r²SCAN run on Ti9O2N4 [No. 165] finished: bulk modulus K = 231 GPa
strained cells' stresses (r2SCAN+rVV10) run on PtGeSe [No. 29] finished: longitudinal (P-wave) modulus fed into AMSET = 246 GPa
HSE06 run on Na3MoN3 [No. 9] finished: a-axis lattice thermal conductivity at 300 K (BTE, HSE06) = 1.68 W m-1 K-1, BTE-calculated LTC along the b axis at 300 K using HSE06 = 1.18 W m-1 K-1, c-axis lattice thermal conductivity at 300 K from the Boltzmann transport equation with HSE06 = 1.61 W m-1 K-1, Λ at κ_cum/κL = 0.5 (HSE06 phonon BTE, 300 K) = 11.0 nm, orientation-averaged phonon thermal conductivity at 300 K excluding phonon-isotope scattering (BTE with the HSE06 hybrid functional) = 1.55 W m-1 K-1, proportion of heat-carrying phonon scattering due to 4-phonon interactions at 300 K (Peierls-Boltzmann equation, HSE06 hybrid functional) = 16.8 %
r²SCAN run on Cd2Ge3O8 [C2/m] finished: bulk modulus K = 165 GPa
linear response in PBEsol run on Nb2C [No. 164] finished: λ = 0.41
r2SCANh run on Ag2MgSiS4 [No. 121] (remark: without LO-TO splitting) finished: highest-frequency Γ mode without LO–TO splitting = 514 cm^-1
Meep, on r2SCAN+rVV10 with the gap of HSE06 run on CdAl4Sb4S [No. 160] finished: flat-lens zone efficiency η under 633 nm illumination = 43 %
Meep, on r2SCAN run on Ba2Al3Ge [No. 25] finished: WGP extinction ratio at 365 nm = 26.5 dB, optical transmission through the wire-grid polarizer (WGP) at 365 nm = 65 %
r²SCAN run on InGaSe3 [P61], gap: own, wavelength: 589, thickness: 500 finished: computed absorption onset relative to the band gap = 0.12 eV, computed Kane parameter Ep for the transition across the lowest direct bandgap = 1.94 eV, RI at 589 nm = 2.78, 589 nm birefringence = 0.049
r²SCAN run on hexagonal Li2O2 [No. 194] finished: ε_inf = 2.88, frequency of the softest optical mode at the Brillouin-zone center = 136 cm^-1, highest zone-centre vibrational frequency including the LO shift = 835 cm^-1
r²SCAN run on RhCu2Al7 [P4/mnc] finished: total magnetic moment per atom = 0.00 Bohr magnetons per atom
r2SCAN+rVV10 run on YSc3O6 [No. 11] finished: bulk modulus K = 187 GPa